{"compound": "bulk GaAs (F-43m) in which 3.12% of the arsenic sites are occupied by selenium (impurity density 6.9×10²⁰ cm⁻³)", "system": "regularly spaced neutral dopants, constrained to the pristine r2SCAN cell, no SO coupling", "method": "TASK on r2SCAN geometries", "remark": "not checked against measurements", "doping-induced valence band edge shift (aligned at the host cores) [eV]": -0.074, "valence-band-edge spectral weight after doping [%]": 99, "VBM weight on Se [%]": 1.6, "ΔE_C on doping (host-core aligned) [eV]": -0.120, "remaining spectral weight at the bottom of the conduction band [%]": 91, "proportion of the CBM wavefunction residing on Se [%]": 2.6}
{"compound": "InGaZnO4 (R3m) with W on 25% of the In sites (3.1×10²¹ cm⁻³)", "system": "crystal with Ga and Zn in separate layers, periodic array of neutral dopants, at the undoped r2SCAN lattice, no spin-orbit coupling", "method": "LAK on r2SCAN geometries", "remark": "not checked against measurements; dopant states pin the Fermi level, so the carrier count is an estimate", "doping-induced valence band edge shift (aligned at the host cores) [eV]": -0.018, "valence-band-edge spectral weight after doping [%]": 98, "VBM weight on W [%]": 0.1, "VB edge exchange splitting (minority spin minus majority spin) [eV]": 0.006, "ΔE_C on doping (host-core aligned) [eV]": 0.101, "remaining spectral weight at the bottom of the conduction band [%]": 71}
{"compound": "SnO₂ (P42/mnm) doped on the Sn site at an atomic ratio Nb/(Nb + Sn) = 2.08% (5.7×10²⁰ cm⁻³)", "system": "regularly spaced neutral dopants, constrained to the pristine r2SCAN cell, no SO coupling", "method": "LAK on r2SCAN geometries", "remark": "not checked against measurements; dopant states pin the Fermi level, so the carrier count is an estimate", "doping-induced valence band edge shift (aligned at the host cores) [eV]": -0.018, "valence-band-edge spectral weight after doping [%]": 99, "VBM weight on Nb [%]": 0.0, "ΔE_C on doping (host-core aligned) [eV]": 0.047, "remaining spectral weight at the bottom of the conduction band [%]": 97, "proportion of the CBM wavefunction residing on Nb [%]": 0.6}
{"compound": "2H polytype of WS₂ (P63/mmc) with phosphorus replacing 6.25% of the sulfur (2.3×10²¹ dopant atoms per cm³)", "system": "bulk layered material, ordered neutral dopants, lattice constants fixed at pristine r2SCAN+rVV10 values, SOC neglected", "method": "TASK on r2SCAN+rVV10 geometries", "remark": "not checked against measurements", "doping-induced valence band edge shift (aligned at the host cores) [eV]": 0.307, "valence-band-edge spectral weight after doping [%]": 87, "VBM weight on P [%]": 10, "ΔE_C on doping (host-core aligned) [eV]": 0.053, "remaining spectral weight at the bottom of the conduction band [%]": 92, "proportion of the CBM wavefunction residing on P [%]": 0.6}
{"compound": "GaAs (F-43m) at 6.25% Cd occupancy of the Ga site (1.4×10²¹ Cd atoms per cm³)", "system": "regularly spaced neutral dopants, constrained to the pristine r2SCAN cell, no SO coupling", "method": "LAK on r2SCAN geometries", "remark": "not checked against measurements", "doping-induced valence band edge shift (aligned at the host cores) [eV]": 0.189, "valence-band-edge spectral weight after doping [%]": 91, "VBM weight on Cd [%]": 4.7, "ΔE_C on doping (host-core aligned) [eV]": 0.119, "remaining spectral weight at the bottom of the conduction band [%]": 93, "proportion of the CBM wavefunction residing on Cd [%]": 0.9}
{"compound": "heavily As-doped Si₃Ge (P-4m2) with 3.12% substitution on the Ge sublattice (3.8×10²⁰ cm⁻³)", "system": "ordered alloy, periodic dopants in charge state q = 0, undoped lattice parameters from r2SCAN, w/o SOC", "method": "r2SCAN", "remark": "not checked against measurements", "doping-induced valence band edge shift (aligned at the host cores) [eV]": -0.026, "valence-band-edge spectral weight after doping [%]": 99, "VBM weight on As [%]": 0.6, "ΔE_C on doping (host-core aligned) [eV]": -0.088, "remaining spectral weight at the bottom of the conduction band [%]": 91, "proportion of the CBM wavefunction residing on As [%]": 5.7}
{"compound": "N-substituted Si (Fd-3m, dopant site fraction 3.12%, dopant density 1.5×10²¹ cm⁻³)", "system": "neutral impurities periodically arranged on sites of 3m symmetry, undoped crystal's r2SCAN cell dimensions, no spin-orbit interaction", "method": "r2SCAN", "remark": "not checked against measurements; another form is close in energy, and other methods may prefer it", "doping-induced valence band edge shift (aligned at the host cores) [eV]": -0.065, "valence-band-edge spectral weight after doping [%]": 79, "VBM weight on N [%]": 3.6, "VB edge exchange splitting (minority spin minus majority spin) [eV]": -0.025, "ΔE_C on doping (host-core aligned) [eV]": -0.001, "remaining spectral weight at the bottom of the conduction band [%]": 55}
{"compound": "Hf-substituted InGaZnO₄ (R3m, 11.1% of the In sublattice, 1.4×10²¹ cm⁻³)", "system": "host crystal with unmixed Ga and Zn layers at its undoped r2SCAN lattice constants, regularly spaced neutral dopants on sites with mirror symmetry only, without spin-orbit effects", "method": "LAK on r2SCAN geometries", "remark": "not checked against measurements; another form is close in energy, and other methods may prefer it", "doping-induced valence band edge shift (aligned at the host cores) [eV]": 0.013, "valence-band-edge spectral weight after doping [%]": 99, "VBM weight on Hf [%]": 0.0, "ΔE_C on doping (host-core aligned) [eV]": 0.054, "remaining spectral weight at the bottom of the conduction band [%]": 99, "proportion of the CBM wavefunction residing on Hf [%]": 1.2}
{"compound": "3C polytype of SiC (F-43m) with tin substituting for 6.25% of the silicon at a dopant density of 3.0×10²¹ cm⁻³", "system": "regularly spaced neutral dopants, constrained to the pristine r2SCAN cell, no SO coupling", "method": "TASK on r2SCAN geometries", "remark": "not checked against measurements", "doping-induced valence band edge shift (aligned at the host cores) [eV]": 0.022, "valence-band-edge spectral weight after doping [%]": 90, "VBM weight on Sn [%]": 4.8, "ΔE_C on doping (host-core aligned) [eV]": 0.032, "remaining spectral weight at the bottom of the conduction band [%]": 95, "proportion of the CBM wavefunction residing on Sn [%]": 8.3}
{"compound": "ZnO (space group P63mc) doped with 2.6×10²¹ cm⁻³ Y (6.25% of the Zn sublattice)", "system": "regularly spaced neutral dopants, constrained to the pristine r2SCAN cell, no SO coupling", "method": "LAK on r2SCAN geometries", "remark": "not checked against measurements", "doping-induced valence band edge shift (aligned at the host cores) [eV]": 0.005, "valence-band-edge spectral weight after doping [%]": 77, "VBM weight on Y [%]": 0.1, "ΔE_C on doping (host-core aligned) [eV]": 0.032, "remaining spectral weight at the bottom of the conduction band [%]": 92, "proportion of the CBM wavefunction residing on Y [%]": 4.0}
{"compound": "Sn-substituted InGaZnO₄ (R3m, 11.1% of the Ga sublattice, 1.4×10²¹ cm⁻³)", "system": "non-SOC calculation, crystal with distinct Ga and Zn layers, ordered array of charge-neutral dopants, undoped lattice constants from r2SCAN", "method": "TASK on r2SCAN geometries", "remark": "not checked against measurements", "doping-induced valence band edge shift (aligned at the host cores) [eV]": -0.038, "valence-band-edge spectral weight after doping [%]": 97, "VBM weight on Sn [%]": 0.1, "ΔE_C on doping (host-core aligned) [eV]": -0.265, "remaining spectral weight at the bottom of the conduction band [%]": 97, "proportion of the CBM wavefunction residing on Sn [%]": 6.3}
{"compound": "bulk GaAs (F-43m) in which 3.12% of the arsenic sites are occupied by oxygen (impurity density 6.9×10²⁰ cm⁻³)", "system": "regularly spaced neutral dopants, constrained to the pristine r2SCAN cell, no SO coupling", "method": "HSE06 on r2SCAN geometries", "remark": "not checked against measurements; its carriers are neither clearly free nor bound", "doping-induced valence band edge shift (aligned at the host cores) [eV]": -0.079, "valence-band-edge spectral weight after doping [%]": 92, "VBM weight on O [%]": 1.0}